formula & space group & system & theory & calculated E_gap [eV] & lab value \\
\hline
3C-GeC & - & biaxially strained by +2% in the (001) plane & DFT (r2SCAN) & 1.5 & - \\
In3Li5O4 & Pm & - & DFT (PBE) & 0.2 & - \\
wurtzite ZnO & P63mc & +0.5% [11-20] uniaxial strain & DFT (r2SCAN) & 1.3 & unstrained ZnO (P63mc): band gap = 3.44 eV (0 K) \\
V5B2Si T2 phase & - & - & vdW-DF & 0.0 & - \\